With r2SCAN+rVV10, we obtain for butyltrihydroxysilane adsorbed on OH-terminated amorphous SiO₂ (4.1 OH nm⁻²) (1.45 nm² supercell) (remark: one patch of a glass that a learned potential made; the slab has a lower form) a supercell dipole moment change due to adsorption, positive when the positive end points to the vacuum of -0.02 e Å, a zero-point energy correction to the adsorption energy of 0.11 eV and an entropy of adsorption in the harmonic approximation at 250 °C and 1 bar of -232 J/(mol K).